Computed values

compound  symmetry  case  functional  remark  result
rhombohedral yttrium oxyfluoride  -  P in an interstitial position  r2SCAN meta-GGA  this charge state isn't settled  minimum P–O interatomic distance in charge state +5 1.53 Å; minimum P–O interatomic distance in charge state +3 1.60 Å; minimum P–O interatomic distance in charge state +1 1.69 Å; minimum P–O interatomic distance in charge state -1 1.70 Å; minimum P–Y interatomic distance in charge state -3 2.45 Å
cubic perovskite STO  -  P incorporated on the Sr sublattice  HSE06 hybrid DFT  this charge state isn't settled  minimum P–O interatomic distance in charge state +3 1.50 Å; off-centre displacement of the P atom at charge +3 1.10 Å; minimum P–O interatomic distance in charge state +1 1.66 Å; off-centre displacement of the P atom at charge +1 1.01 Å
HZO (HfZrO₄)  P2₁  P incorporated on the Hf sublattice, an ordered alloy  r2SCAN meta-GGA  -  minimum P–O interatomic distance in charge state +1 1.55 Å; off-centre displacement of the P atom at charge +1 0.70 Å; minimum P–O interatomic distance in charge state -1 1.65 Å; off-centre displacement of the P atom at charge -1 0.59 Å
ZnInGaO4  R3m  P on Ga's site  HSE06 hybrid DFT  -  minimum P–O interatomic distance in charge state +2 1.61 Å; off-centre displacement of the P atom at charge +2 0.03 Å
t-hafnia  -  P incorporated on the O sublattice  DD-RSH-CAM  this charge state isn't settled  minimum P–O interatomic distance in charge state +7 1.64 Å; off-centre displacement of the P atom at charge +7 1.64 Å; minimum P–Hf interatomic distance in charge state -1 2.40 Å; off-centre displacement of the P atom at charge -1 0.34 Å
ferroelectric lithium niobate  -  P incorporated on the O sublattice  HSE06 hybrid DFT  -  minimum P–O interatomic distance in charge state +5 1.52 Å; off-centre displacement of the P atom at charge +5 1.43 Å; minimum P–O interatomic distance in charge state +3 1.62 Å; off-centre displacement of the P atom at charge +3 1.40 Å; minimum P–Nb interatomic distance in charge state -1 2.23 Å; off-centre displacement of the P atom at charge -1 0.38 Å
α-Al2O3  R-3c  interstitial P  HSE06 hybrid DFT  -  minimum P–O interatomic distance in charge state +5 1.62 Å; minimum P–O interatomic distance in charge state +4 1.59 Å; minimum P–O interatomic distance in charge state +3 1.59 Å; minimum P–O interatomic distance in charge state +1 1.77 Å; minimum P–O interatomic distance in charge state -1 1.63 Å; minimum P–Al interatomic distance in charge state -3 2.14 Å
YAG (YAG)  -  P incorporated on the O sublattice  DD-RSH-CAM  -  minimum P–O interatomic distance in charge state +5 1.57 Å; off-centre displacement of the P atom at charge +5 1.70 Å; minimum P–O interatomic distance in charge state +3 1.59 Å; off-centre displacement of the P atom at charge +3 0.95 Å; minimum P–O interatomic distance in charge state +1 1.75 Å; off-centre displacement of the P atom at charge +1 0.70 Å